Calculated properties

Ti5Si3 (space group P63/mcm), O trapped at a vacancy of Ti, the lowest of the inequivalent Ti sites, O next to 5 Ti
functional: r2SCAN
shortest O-Ti distance: 2.06 Å
distance of O from the nearest ideal Ti site (an occupied one): 2.07 Å
distance of O from the nearest vacated Ti site: 2.5 Å

dissociation of adsorbed CH2 into adsorbed CH and H on the Hf/N-terminated HfN(100) surface
functional: harmonic transition-state theory on r²SCAN+rVV10//rev-vdW-DF2
remark: the same calculation in rev-vdW-DF2 missed its lab check on barriers; the program warned about an electronic state
log10 of the forward rate constant in s⁻¹ (200 °C): -5.8
log10 of the forward rate constant in s⁻¹ (300 °C): -2.6
log10 of the forward rate constant in s⁻¹ (400 °C): -0.3
log10 of the backward rate constant in s⁻¹ (300 °C, per site at unit coverages): 2.3

perovskite modification of CaTiO3, pseudomorphic (001) layer, equibiaxial strain +1%, crystal symmetry P1
functional: r²SCAN+rVV10
remark: not checked against measurements
mean bond length of Ca: 2.476 Å
shortest bond of Ca: 2.322 Å
effective coordination number of Ca: 7.7
largest displacement of Ca from its ideal site: 0.27 Å
mean bond length of Ti: 1.956 Å
shortest bond of Ti: 1.905 Å

H2O on clean β-Si3N4(10-10), intact molecule, surface coverage 0.76 nm^-2
functional: rev-vdW-DF2//r²SCAN+rVV10
remark: not checked against measurements
adsorption energy (negative if bound): -1.34 eV